DFT results

| Crystal | Space group | Functional | Main component V$_{zz}$ of the EFG tensor at Pd [×10²¹ V/m²] | EFG asymmetry (Pd) | Pd quadrupolar coupling constant C$_Q$ (absolute value) [MHz] | Highest ν$_{NQR}$(Pd) [MHz] |
|---|---|---|---|---|---|---|
| V3Rh4Pd | Pmma | DFT (r2SCAN) | -4.86 | 0.20 | 77.6 | 23.1 |